formula, space group, functional, reflectivity at 450 nm [%], reflectivity at 550 nm [%], reflectivity at 633 nm [%], reflectivity at 650 nm [%]
Lu3NiGa5, P-62m, DFT (r2SCAN), 52, 56, 56, 57
PtAu5Zn8, I-4, DFT (r2SCAN), 77, 80, 82, 82
LaCuSiN, P4/nmm, DFT (r2SCAN), 30, 35, 42, 42
Zr3CuC, Cmcm, DFT (r2SCAN), 36, 47, 57, 59
VMoCrMn, F-43m, DFT (r2SCAN), 58, 58, 58, 58
LiGdPt4, F-43m, DFT (r2SCAN), 53, 66, 63, 63
BaZn11, I41/amd, DFT (r2SCAN), 73, 74, 75, 74
ZrZn2Sn, P4/mmm, DFT (r2SCAN), 55, 54, 52, 52
CaAu2Si2, P4/nmm, DFT (r2SCAN), 44, 46, 59, 60
Mg4FeRh5, P4/mmm, DFT (r2SCAN), 55, 54, 56, 57
rocksalt ytterbium monophosphide, -, DFT (r2SCAN), 27, 27, 32, 32
Sr3Au3Ge2, Cmcm, DFT (r2SCAN), 45, 54, 53, 53